freestanding (011)-oriented HfO₂ thin film 7 cation layers thick, cut from the ferroelectric orthorhombic Pca2_1 phase, polar axis c, bare
functional: one-shot HSE06 on r²SCAN+rVV10 orbitals and geometries
remark: not checked against measurements
energy of the crystal that it was cut from relative to the bulk monoclinic (P21/c) phase: 71.9 meV per cation

freestanding (001)-oriented ZrO₂ thin film 6 cation layers thick, cut from the ferroelectric orthorhombic Pca2_1 phase, polar axis c, with 1 NH3 taken up on each face per 27 Å² cell, faces named by its polarization as cut
functional: one-shot HSE06 on r²SCAN+rVV10 orbitals and geometries
remark: not checked against measurements
energy of the crystal that it was cut from relative to the bulk monoclinic (P21/c) phase: 62.4 meV per cation

freestanding (110)-oriented tetragonal Hf₀.₅Zr₀.₅O₂ (P42/nmc) thin film with a thickness of 6 cation layers, indexed on a 3.6 × 3.6 × 5.2 Å cell, Hf and Zr in alternate planes, with 1 HCl taken up on each face per 26 Å² cell
functional: one-shot HSE06 on r²SCAN+rVV10 orbitals and geometries
remark: not checked against measurements
energy of the crystal that it was cut from relative to the bulk monoclinic (P21/c) phase: 125.9 meV per cation